Calculated properties

[rev-vdW-DF2] elementary step CH2CH* + * → C2H2* + H* on Ir(100) (remark: not checked against measurements): reaction energy (each species adsorbed separately) = -0.76 eV